Computed values

When the reaction OH(surface) + HF(g) → F(surface) + H2O(g) on hydroxylated rutile SnO2(110), with 4.7 terminal OH and 4.7 bridging OH per nm², after replacing 7.0 OH per nm² by F (1.29 nm² cell) is calculated with RPBE//r2SCAN+rVV10 (remark: not checked against measurements; sensitive to the slab's thickness), the mean reaction energy between zero coverage and this coverage is -0.19 eV and the mean ΔE_rxn from 4.7 nm⁻² up to this coverage is 0.06 eV.

When the reaction O(surface) + 1/2 S2(g) → S(surface) + 1/2 O2(g) on initially bare amorphous InGaZnO4, after replacing 0.9 O per nm² by S (1.16 nm² cell) is calculated with HSE06//r2SCAN+rVV10 (remark: not checked against measurements; one patch of a glass that a learned potential made), the mean reaction energy between zero coverage and this coverage is 0.19 eV.

We ran rev-vdW-DF2//r2SCAN+rVV10 on the reaction HF(g) → F(surface) + 1/2 H2(g) on initially clean TiN(100) after adsorption of 11.2 F atoms per nm² (in-plane supercell area: 0.71 nm2) (remark: not checked against measurements; the slab may be too thin) and found that its mean reaction energy between zero coverage and this coverage is -1.28 eV.

When the reaction H2O(g) → O(surface) + H2(g) on Si0.5Ge0.5(100)-(2×1), with one H on each dimer atom, after adsorbing 6.5 O per nm² (1.23 nm² cell) is calculated with RPBE//r2SCAN+rVV10 (remark: r2SCAN+rVV10 missed its lab check on metals; a rebuilt layer, which a real surface needn't reach; one random arrangement of the alloy), the mean reaction energy between zero coverage and this coverage is -0.81 eV.